Computed values

Q: What does LDA give for Ca3Fe2O6 (I4/mmm)?
A: The E_f is -2.55 eV/atom.

Task: estimate the r²SCAN result for Li3Ga3NbO8 (R-3m) (remark: doubtful: it includes the strain energy of another functional's geometry).
Answer: E_f -2.12 eV/atom

Task: estimate the SevenNet-l3i5 (machine-learned potential) result for Mn2Ni4MgSi (R-3m).
Answer: E_f -0.29 eV/atom

Task: estimate the GGA-PBE result for Er3Co8Sn4 (P63mc).
Answer: E_f -0.30 eV/atom

Task: estimate the PW91 result for Mo2GeSi3 (Amm2).
Answer: E_f -0.34 eV/atom

Task: estimate the GGA-PBEsol result for GaAl2As2P (P3m1).
Answer: E_f -0.44 eV/atom

Task: estimate the MACE-MPA-0 (machine-learned potential) result for Ga2AlPAs2 (Pm).
Answer: E_f -0.43 eV/atom

Task: estimate the SevenNet-l3i5 (machine-learned potential) result for Sn2ZrTiO6 (P4/mmm).
Answer: E_f -2.21 eV/atom

Q: What does PBE+D3 give for Sr2HgP2 (Ibam)?
A: The E_f is -0.77 eV/atom.

Task: estimate the LDA result for Ca3ZnO4 (Imm2).
Answer: E_f -2.70 eV/atom

Q: What does PET-OMat-S (machine-learned potential) give for In3PSb2 (P3m1)?
A: The E_f is -0.11 eV/atom.

Task: estimate the r²SCAN result for In2AlAsSb2 (P3m1) (remark: doubtful: it includes the strain energy of another functional's geometry).
Answer: E_f -0.25 eV/atom